Computed values

At the BEEF-vdW level, tetragonal Cr2Pt9Ti (#123) shows a density of states within about 0.4 eV of the Fermi level of 0.877 states/eV per atom, a spin polarisation near the Fermi level of 50.23 % and a largest spin moment on one atom of 2.884 μB. According to BEEF-vdW, hexagonal CuGa2Ti6 (#189) has a density of states within about 0.4 eV of the Fermi level of 1.205 states/eV per atom. According to HSE12, MnFe3B4 (Pmm2) has a density of states within about 0.4 eV of the Fermi level of 0.193 states/eV per atom, a spin polarisation near the Fermi level of -30.80 % and a largest spin moment on one atom of 2.972 μB. At the DFT (r2SCAN) level, a neutral N interstitial in Ba2MgAg3Sn4 (P-4m2) (30-atom cell) shows a density of states within about 0.4 eV of the Fermi level of 0.405 states/eV per atom. According to DFT-PBEsol, orthorhombic Cu3FeO6 (#65) (remark: not the ground state) has a density of states within about 0.4 eV of the Fermi level of 0.604 states/eV per atom, a spin polarisation near the Fermi level of 6.13 % and a largest spin moment on one atom of 2.820 μB. According to WC, monoclinic Cu4Ir3Pt (#12) has a density of states within about 0.4 eV of the Fermi level of 1.114 states/eV per atom. At the rVV10 level, trigonal Hf3S7SeTa (#156) shows a density of states within about 0.4 eV of the Fermi level of 0.255 states/eV per atom. According to hybrid DFT (HSE06), niobium at the tantalum position (Nb_{Ta}) (site 1 of 2) in hexagonal AlB10Ta4 (#191) (25% Nb-doped) has a density of states within about 0.4 eV of the Fermi level of 0.213 states/eV per atom. According to hybrid DFT (HSE06), aluminum at the cobalt position (Al_{Co}) (6-fold site) in cubic Co7Ge6Ti4 (#229) (1 of 14 replaced) has a density of states within about 0.4 eV of the Fermi level of 0.495 states/eV per atom. According to MS1, rhombohedral AgPd4Sc3 (#166) has a density of states within about 0.4 eV of the Fermi level of 0.558 states/eV per atom. At the hybrid DFT (HSE06) level, neutral nitrogen at an interstitial site (N_{i}) in monoclinic Cu3Sr (#12) (calculated in a cell of 36 atoms) shows a density of states within about 0.4 eV of the Fermi level of 0.337 states/eV per atom. According to hybrid DFT (HSE06), rhombohedral Ag5Pt3 (#166) has a density of states within about 0.4 eV of the Fermi level of 0.296 states/eV per atom. According to DFT (r2SCAN), platinum at the gold position (Pt_{Au}) in tetragonal Au2Ti (#139) (1 of 18 replaced) has a density of states within about 0.4 eV of the Fermi level of 0.548 states/eV per atom, a spin polarisation near the Fermi level of 24.29 %, a net spin moment of the cell of 2.759 μB and a largest spin moment on one atom of 0.569 μB. At the DFT-PBEsol level, orthorhombic platinum ditelluride (PtTe2) (#62) shows a density of states within about 0.4 eV of the Fermi level of 0.407 states/eV per atom. At the DFT-PBEsol level, cubic Co7Ta (#225) shows a density of states within about 0.4 eV of the Fermi level of 1.194 states/eV per atom, a spin polarisation near the Fermi level of -40.27 % and a largest spin moment on one atom of 1.793 μB. According to DFT (r2SCAN), Al4Zr2C5 (R-3m) has a density of states within about 0.4 eV of the Fermi level of 0.138 states/eV per atom.